Computed values

crystal & symmetry & case & experiment & functional & remark & result \\
\hline
Sr$_{2}$RuNbO$_{6}$ & I4/m & neutral O vacancy (6-fold site), 30-site supercell & - & PW91 & - & electronic density of states near the Fermi level (within about 0.4 eV) 0.317 states/eV per atom; spin polarization near the Fermi level -66.32 %; M$_{tot}$ per cell 2.997 Bohr magnetons; highest spin moment of any atom 1.177 Bohr magnetons \\
rock-salt PbSe(001) surface & Fm$\bar{3}$m & slab thickness = 12.3 Å & - & r²SCAN & doubtful: it includes the strain energy of another functional's geometry & surface energy σ 0.21 J/m² \\
BaSrHfZrO6 & P2/m & - & - & SevenNet-l3i5 (machine-learned potential) & - & cell volume per atom 14.7 A^3/atom \\
B$_{6}$As & R$\bar{3}$m & Ge atom occupying a B lattice site (next to 6 B), 1 in every 24 substituted & undoped B6As (R-3m): band gap = 3.2 eV & r²SCAN & - & computed widest band gap in the vicinity of the Fermi level 1.954 eV; computed E$_{gap}$ (HOMO-LUMO) 0.000 eV \\
ordered Ta$_{0.5}$Nb$_{0.5}$W(001) surface & C2/c & slab thickness = 6.9 Å & - & GGA-PBE & - & surface energy σ 2.83 J/m² \\
anatase-type ZrO$_{2}$ & - & N atom occupying an O lattice site, 1 in every 20 substituted & undoped ZrO2 (phase not stated): band gap = 5.8 eV & vdW-DF & - & computed widest band gap in the vicinity of the Fermi level 2.329 eV; computed E$_{gap}$ (HOMO-LUMO) 0.854 eV \\
InGaAlN$_{3}$ & P3m1 & neutral In vacancy (site 2 of 2), 36-atom cell, μ$_{i}$ = μ$_{i}$(pure element) & - & LDA & doubtful: it includes the strain energy of another functional's geometry & formation energy E$_{f}$ 6.13 eV \\
Pb3Sn2SSe4 & R3m & (11-20) surface, 6.4 Å film & - & HSE06 & - & E$_{vac}$ − E$_{VBM}$ 4.68 eV \\